When a defect pair of a nitrogen-for-oxygen substitution and a nitrogen-for-oxygen substitution in magnesium oxide [Fm-3m, no. 225] (charge -1, spin 1/2, about D2h symmetry, nucleus: Mg with 5 O at 2.11 to 2.13 Å and 1 N at 2.12 Å, 2.12 Å from the atom with the most spin, mean of 4 alike) is calculated with HSE (remark: the isotropic part lacks core polarization), the magnesium-25 hyperfine interaction along the principal axis of weakest coupling is -2.10 MHz, the magnesium-25 hyperfine interaction along the principal axis of second-strongest coupling is -2.10 MHz and the principal value of A(²⁵Mg) with the greatest magnitude is -4.58 MHz.
We ran HSE on a defect pair of a lithium-for-aluminum substitution and a magnesium-for-aluminum substitution in 2H-aluminum nitride (charge 0, spin 3/2, about Cs symmetry, nucleus: Mg with 4 N at 2.00 to 2.08 Å, part of the defect, 2.08 Å from the atom with the most spin) (remark: the isotropic part lacks core polarization) and found that its magnesium-25 hyperfine interaction along the principal axis of weakest coupling is -0.03 MHz, its magnesium-25 hyperfine interaction along the principal axis of second-strongest coupling is 1.37 MHz and its principal value of A(²⁵Mg) with the greatest magnitude is 1.43 MHz.
When a defect pair of a boron substitutional and a magnesium substitutional in carbon [Fd-3m, no. 227] (charge 0, spin 1/2, about Cs symmetry, nucleus: Mg with 11 C at 1.87 to 2.59 Å and 1 B at 1.88 Å, part of the defect, 1.92 Å from the atom with the most spin) is calculated with HSE (remark: the isotropic part lacks core polarization), the magnesium-25 hyperfine interaction along the principal axis of weakest coupling is 6.13 MHz, the magnesium-25 hyperfine interaction along the principal axis of second-strongest coupling is 23.1 MHz and the principal value of A(²⁵Mg) with the greatest magnitude is 24.4 MHz.